bare Cu(111) slab, one impact of a neutral 25 eV Kr atom, perpendicular impact on a slab at 0 K, lateral offsets of 0.71 and 1.90 Å from two uppermost Cu atoms, depth positive below the highest host atom and negative above by r2SCAN molecular dynamics (remark: one trajectory, not a mean) → kinetic energy of the projectile (at 1.3 fs) 25.04 eV, kinetic energy of the projectile (at 9.8 fs) 25.01 eV, kinetic energy of the projectile (at 18.4 fs) 24.83 eV, kinetic energy of the projectile (at 27.1 fs) 23.73 eV, kinetic energy of the projectile (at 36.3 fs) 16.30 eV, kinetic energy of the projectile (at 40.8 fs) 9.23 eV
H/Si(111) at 1 ML on top Si sites with 5.2 H atoms per nm² swapped for F, one impact of a neutral 25 eV Ar atom, normal impact, in-plane distance from the aim point 1.28 Å for F (height 1.6 Å) and 1.25 Å for Si (depth 0.1 Å), sample at 0 K, depths referenced to the topmost host atom, negative outward by r2SCAN molecular dynamics (remark: one trajectory, not a mean) → kinetic energy of the projectile (at 1.2 fs) 25.01 eV, kinetic energy of the projectile (at 7.1 fs) 24.91 eV, kinetic energy of the projectile (at 13 fs) 23.92 eV, kinetic energy of the projectile (at 19 fs) 20.15 eV, kinetic energy of the projectile (at 21.5 fs) 18.41 eV, kinetic energy of the projectile (at 25.5 fs) 17.06 eV
a-SiO2 surface at a free OH coverage of 1.4 per nm², one impact of a neutral 25 eV Kr atom, target at 0 K, bombarded at normal incidence, line of incidence 0.34 Å from O (0.6 Å below the surface) and 1.46 Å from Si (1.2 Å below), depth zero at the highest host atom, negative on the vacuum side by r2SCAN molecular dynamics (remark: the total energy wasn't well conserved; one trajectory, not a mean; a learned potential made the glass) → kinetic energy of the projectile (at 59.7 fs) 4.79 eV, kinetic energy of the projectile (at 79.2 fs) 4.34 eV, kinetic energy of the projectile (at 149.7 fs) 6.21 eV, kinetic energy of the projectile (at 250.2 fs) 0.08 eV, kinetic energy of the projectile (at 398.7 fs) 1.39 eV, kinetic energy of the projectile (at 560.7 fs) 0.90 eV
rearranged amorphous Si3N4 with F and NH, one impact of a neutral 15 eV Ar atom, impinging along the normal, aimed 0.1 Å from the highest Si, with the line 0.69 Å from an F atom 0.6 Å over the top and 0.10 Å from an Si atom 0.8 Å under the top, surface at 0 K, depths below the host's highest atom (above it negative) by r2SCAN molecular dynamics (remark: one trajectory, not a mean; a learned potential made the glass) → kinetic energy of the projectile (at 58.3 fs) 1.13 eV, kinetic energy of the projectile (at 88.3 fs) 1.24 eV, kinetic energy of the projectile (at 110.8 fs) 1.76 eV, kinetic energy of the projectile (at 131.8 fs) 1.88 eV, kinetic energy of the projectile (at 173.8 fs) 1.95 eV, kinetic energy of the projectile (at 194.8 fs) 1.96 eV
clean monoclinic HfO2(-111) surface, one impact of a neutral 25 eV N atom, target at 0 K, bombarded at normal incidence, line of incidence 0.80 Å from O (1.2 Å below the surface) and 1.59 Å from Hf (1.2 Å below), depth zero at the highest host atom, negative on the vacuum side by r2SCAN molecular dynamics (remark: the total energy wasn't well conserved; one trajectory, not a mean) → kinetic energy of the projectile (at 0.5 fs) 25.04 eV, kinetic energy of the projectile (at 3.9 fs) 25.07 eV, kinetic energy of the projectile (at 7.3 fs) 25.05 eV, kinetic energy of the projectile (at 10.7 fs) 24.50 eV, kinetic energy of the projectile (at 14.1 fs) 24.16 eV, kinetic energy of the projectile (at 18.1 fs) 15.62 eV